{"formula": "InGaZnO4 (amorphous, low density, 5.24 g/cm³)", "case": "In atom (bonded to 6 O; to 5 O without the defect; 3.34 Å from the defect) at an O vacancy (charge +2; the missing O was bonded to 2 In and 2 Zn; nearest metals Zn at 2.3 Å, In at 2.5 Å, Zn at 3.1 Å, Ga at 3.3 Å and In at 3.3 Å)", "xc": "LAK on r2SCAN geometries", "remark": "such values missed their lab check, which had only other elements; a learned potential made the glass", "¹¹⁵In quadrupolar coupling constant C_Q [MHz]": 304}